formula; symmetry; method; magnetic moment [μ_B/atom]
Zn3O2Se; P21/c; r2SCAN+rVV10; 0.0